Simulation summary

TaN [P-6m2], diffusion of interstitial F; r2SCAN+rVV10 on rescaled r2SCAN geometries (remark: not checked against measurements; a lower path may have been missed); [001] migration barrier ΔE_mig without zero-point vibrational energy (ZPVE): 3.80 eV; diffusion barrier along [001] with r2SCAN zero-point correction: 3.76 eV
Ru [P63/mmc], diffusion of interstitial B; r2SCAN+rVV10 on rescaled r2SCAN geometries (remark: the same calculation in r2SCAN missed its lab check on diffusivities); [001] migration barrier ΔE_mig without zero-point vibrational energy (ZPVE): 1.76 eV; diffusion barrier along [001] with r2SCAN zero-point correction: 1.74 eV
CuAl2 [I4/mcm], diffusion of interstitial B; r2SCAN+rVV10 on rescaled r2SCAN geometries (remark: not checked against measurements); [001] migration barrier ΔE_mig without zero-point vibrational energy (ZPVE): 0.31 eV; diffusion barrier along [001] with r2SCAN zero-point correction: 0.28 eV
Ti2N [P42/mnm], diffusion of interstitial O; DFT-r2SCAN (remark: not checked against measurements); [001] migration barrier ΔE_mig without zero-point vibrational energy (ZPVE): 0.50 eV; migration energy E_m along [001] including zero-point energy: 0.49 eV
Os [P63/mmc], O migration by the interstitial mechanism; PBEsol on rescaled r2SCAN geometries (remark: the same calculation in r2SCAN missed its lab check on diffusivities; reaching this path from the most stable site may cost more); [001] migration barrier ΔE_mig without zero-point vibrational energy (ZPVE): 1.47 eV; diffusion barrier along [001] with r2SCAN zero-point correction: 1.44 eV
Pd2Si [P-62m], diffusion of interstitial O; RPBE on rescaled r2SCAN geometries (remark: not checked against measurements; reaching this path from the most stable site may cost more); [001] migration barrier ΔE_mig without zero-point vibrational energy (ZPVE): 0.95 eV; diffusion barrier along [001] with r2SCAN zero-point correction: 0.95 eV
VSi2 [P6222], H migration by the interstitial mechanism; PBEsol on rescaled r2SCAN geometries (remark: not checked against measurements); [001] migration barrier ΔE_mig without zero-point vibrational energy (ZPVE): 0.38 eV; diffusion barrier along [001] with r2SCAN zero-point correction: 0.34 eV